At the HSE12 level, a (112̄0)-oriented surface of HgSSn (space group P3m1, #156) (7.9 Å film) shows an E_vac − E_VBM of 5.13 eV. At the PBEsol+DMFT level, Co₈SnTa₃ (space group R3m, #160) shows a calculated VBM–CBM gap of 0.00 eV. At the r²SCAN level, Pt_Rh (11-fold site) in P₄Rh₆Sc (space group P6̄, #174) (1 in 18) shows an energy of substitution of 0.58 eV. According to rev-vdW-DF2, Ag_Mg in AsMg₂Ni₃ (space group P6₃/mmc, #194) (1 in 12) has an electronic density of states near the Fermi level (within about 0.4 eV) of 0.527 states/eV per atom. According to HSE06, a (001)-oriented surface of AuCrPd₃ (space group C2/c, #15) (9.0 Å film) (remark: not the ground state; doubtful: it includes the strain energy of another functional's geometry) has a surface energy γ of 1.12 J/m2. According to PBEsol, In substituting for Ge in ZnGeSn2O6 (space group R3) (1 in 4) has an energy of substitution of -1.10 eV. At the HSE06 level, a neutral C interstitial in Mn7P4 (space group P-6m2) (33-atom cell, P-rich) (remark: doubtful: it includes the strain energy of another functional's geometry) shows a formation energy of 3.51 eV. According to PBEsol, a (010)-oriented surface of σ-Ni₂O₇P₂ (space group P2₁/c, #14) (9.8 Å film) (remark: not the ground state) has an EA of 5.97 eV. According to PBEsol, a neutral Si vacancy (site 3 of 3) in Y2Co4Si3P (space group P4mm) (40-atom cell) has an electronic density of states near the Fermi level (within about 0.4 eV) of 0.684 states/eV per atom, a net μ_spin per cell of 2.441 Bohr magnetons and a maximum local spin moment of 0.308 Bohr magnetons. According to r²SCAN, the (100) surface of Sr3AsSb (space group Pmmn) (4.7 Å film) has an E_vac − E_VBM of 2.87 eV. At the WC level, a (101)-oriented surface of Ba₂CaCu₂O₆Zn (space group P4/mmm, #123) (11.0 Å film) shows an electronic density of states near the Fermi level (within about 0.2 eV) of 0.243 states/eV per atom. According to HSE06, the (110) surface of MnNiSn (space group F-43m) (8.2 Å film) (remark: doubtful: it includes the strain energy of another functional's geometry) has a surface energy γ of 1.16 J/m2. According to r²SCAN, a (101̄0)-oriented surface of As₂SSc₃ (space group P3̄m1, #164) (13.1 Å film) has a surface energy γ of 1.93 J/m2. According to r2SCAN+D3(BJ), a freestanding sheet of Bi₂S₂Te (space group R3m, #160) (1 layer) has a ΔE_f of -0.35 eV atom⁻¹. At the PBEsol level, Fe substituting for Sn in Sc2TiSnN (space group P4/mmm) (25% Fe) shows an electronic density of states near the Fermi level (within about 0.4 eV) of 0.649 states/eV per atom. At the PET-OMat-S (machine-learned potential) level, the (100) surface of Hg2ZnS3 (space group Cmc21) (18.1 Å film) shows a surface energy γ of 0.16 J/m2. According to PBEsol, C_N (next to 4 Sc and 2 Zr) in N₄Sc₃Zr (space group Cmmm, #65) (1 in 16) has an electronic density of states near the Fermi level (within about 0.4 eV) of 0.135 states/eV per atom. At the vdW-DF-cx level, a vanadium atom occupying a Mo lattice site (6-fold site) in Ge₆Mo₉W (space group C2, #5) (1 in 18) shows an electronic density of states near the Fermi level (within about 0.4 eV) of 0.674 states/eV per atom. According to optB86b-vdW, MnN₃Sr₃ (space group P6₃/m, #176) has an electronic density of states near the Fermi level (within about 0.4 eV) of 0.476 states/eV per atom, a spin polarization ratio near the Fermi energy of 55.20 % and a maximum local spin moment of 1.073 Bohr magnetons. At the r²SCAN level, AsLaSbY (space group R3m, #160) shows a unit-cell edge length a of 4.374 Å, a unit cell dimension c of 21.56 Å, a crystallographic density D_x of 5.920 g/cm3, an average distance from each atom to its closest neighbor of 3.042 Å and a closest atom–atom distance of 2.993 Å. At the SevenNet-0+D3(BJ) (machine-learned potential) level, F₂O₃Te₂ (space group P1̄, #2) shows a ΔE_f of -1.51 eV atom⁻¹. At the BEEF-vdW level, La4Ag2As4SO (space group Cm) shows an average electron effective mass of 0.54 mₑ. According to PBEsol, In substituting for Ta in TaRe3S4Te4 (space group R3m) (1 in 4) has an energy of substitution of 2.44 eV. According to r²SCAN, a neutral In vacancy in MgZr9In2 (space group P4/mmm) (24-atom cell, from the pure elements) has a formation energy of 4.13 eV.